Computed values

InGaZnO4 (amorphous, quench rate = 3 K/ps), O atom (bonded to 3 Ga at 1.90 to 1.98 Å), quenched structure 3, no defects by DFT (r2SCAN) (remark: such values missed their lab check; a learned potential made the glass) → quadrupole coupling C_Q of ¹⁷O 3.39 MHz, field-gradient asymmetry η 0.65